[PBEsol on HSE06 geometries] monoclinic ZrO₂ (P2₁/c, No. 14), Pd incorporated on the Zr sublattice (PdZr), spin-1 center in the +2 charge state, symmetry close to C1 (remark: a lower, rearranged state exists): summed spin population Σρ(O) = 1.88 electrons, summed spin population Σρ(Pd) = 0.17 electrons, summed spin population Σρ(Zr) = -0.05 electrons
[PBEsol on HSE06 geometries] rutile SnO2 (P42/mnm), Tc on Sn's site, charge +2, spin 1/2, about D2h symmetry: summed spin population Σρ(O) = 0.21 electrons, summed spin population Σρ(Sn) = 0.07 electrons, summed spin population Σρ(Tc) = 0.72 electrons